| compound | space group | case | functional | result |
|---|---|---|---|---|
| Pt2Sb | Cmc21 | - | r²SCAN | hyperbolic bandwidth 0.00 eV; mean interband ε″ (800–2500 nm) 48 |
| Ti2SbSe2 | R-3m | - | r2SCAN+rVV10 | DOS at the Fermi level (SOC included) 0.90 per eV per atom |
| Sr6Cu2In | Immm | - | r²SCAN | electron occupation of the 3d subshell per copper atom 9.9; mean energy of the filled copper 3d states measured from the Fermi level -2.87 eV; electron occupation of the 5s subshell per indium atom 1.7; mean energy of the filled indium 5s states measured from the Fermi level -4.93 eV; electron occupation of the 5p subshell per indium atom 3.6; mean energy of the filled indium 5p states measured from the Fermi level -0.84 eV |
| LaScNi2Sn2 | P-3m1 | - | r²SCAN | L* 71; colour parameter a* -1; CIE 1976 b* coordinate -2; C* (CIELAB color) 2 |
| Zn2NiTa2O8 | C2/c | - | HSE | calculated electronic band gap 4.75 eV |
| YbNi4Tl | F-43m | - | r²SCAN | unscreened plasma energy of the conduction electrons 3.10 eV; lowest-energy plasmon 9.63 eV; quasi-static Q_LSPR (−ε1/ε2) at 633 nm 0.65; solar absorptivity of the opaque material 39 %; visible light transmission (VLT) through a 10 nm film 35 %; mean interband ε″ (800–2500 nm) 53 |
| Na2MgScF7 | Imma | - | HSE | calculated minimum direct band gap 8.79 eV; calculated band-gap energy (incl. SOC) 8.66 eV |
| LaRh3Zn2 | P6/mmm | - | r²SCAN | wavelength of the dip in reflectivity 400 nm; reflectance at the dip minimum 43 % |
| CdP2O6 | P212121 | - | r²SCAN | E_f -2.16 eV per atom |
| pyrite-type OsO2 | - | 189Os Mössbauer spectrum | r²SCAN | Os Mössbauer isomer shift with respect to the ¹⁸⁹Ir source 1.13 mm/s |
| MgOs2O6 | P42/mnm | - | r²SCAN | mn* parallel to the (001) plane 1.3 m₀; me*[001] 2.0 m₀ |
| TiAu2Zn6 | C2/m | - | r²SCAN | absorption cross section per unit volume of a small sphere in water from 400 to 700 nm 11 μm²/μm³; absorption cross section per unit volume of a small sphere in water from 700 to 1350 nm 4.2 μm²/μm³ |
| Zr5PdBi3 | P63/mcm | - | r²SCAN | free-carrier plasma frequency 2.87 eV; rms electron group velocity at EF 3.31 ×10⁵ m/s; figure of merit ρ0λ 22.1 ×10⁻¹⁶ Ω m²; smallest intraband plasma frequency 1.89 eV; largest principal value of ωp 4.18 eV; ρλ product along the best axis 10.8 ×10⁻¹⁶ Ω m² |
| BaPdGa3 | I4mm | - | r²SCAN | average volume per atom 21.9 Å3/atom |
| Ti2Ni2Ir2GaAl | P-4m2 | - | r²SCAN | electron occupation of the 3d subshell per titanium atom 2.9; mean energy of the filled titanium 3d states measured from the Fermi level -2.82 eV; electron occupation of the 3d subshell per nickel atom 8.8; mean energy of the filled nickel 3d states measured from the Fermi level -2.37 eV; electron occupation of the 5d subshell per iridium atom 8.0; mean energy of the filled iridium 5d states measured from the Fermi level -3.64 eV |
| C24H24MnN6O8S2 | P-1 | - | r2SCAN+rVV10 | volume magnetization μ0M 0.098 T |
| CoO2 | Pnnm | - | r2SCAN+U | electronic DOS at the Fermi energy 0.021 per eV per atom |
| Sc5SiTe5 | C2/m | - | r2SCAN+rVV10 | hyperbolic bandwidth 0.00 eV; mean interband ε″ (800–2500 nm) 5.4 |
| CeCuOTe | P21/m | - | r²SCAN | E_f -2.02 eV per atom |
| Gd2CBr | P63/mmc | - | r²SCAN | resistivity–mean free path product along the worst axis 147 ×10⁻¹⁶ Ω m²; transport spin polarization 22 % |
| CaNb10O18 | Pc | - | r²SCAN | conduction-band effective mass 1.20 m₀ |
| NiPd2Zn3 | P4/mmm | - | r²SCAN | electronic DOS at the Fermi energy 0.31 per eV per atom |
| Sr2InO3Br | P4/nmm | - | r2SCAN+rVV10 | conduction-band effective mass 0.36 m₀ |
| Ni2IrAu | P4/mmm | - | r²SCAN | Fermi-level DOS projected onto Ni 3d orbitals (per eV per Ni atom) 0.97; Fermi-level DOS projected onto Ir 5d orbitals (per eV per Ir atom) 1.26; Fermi-level DOS projected onto Au 5d orbitals (per eV per Au atom) 0.14 |